Simulation summary

bare Cu(111), C atom (bonded to O and 2 C, and to Cu of the surface; C-O 1.44 Å, C-C 1.47 to 1.52 Å, C-surface Cu 2.05 Å) of intact adsorbed hexafluoroacetylacetone (enol), coverage 1.14 per nm² by RPBE ΔSCF on r2SCAN+rVV10 geometries (remark: not checked against measurements) => core-level C 1s binding-energy shift (relative to C bonded to O and 2 C in gaseous Hhfac, 1.31, 1.36 and 1.52 Å from its heavy neighbours, after adding the adsorbate-free surface's work function) -4.05 eV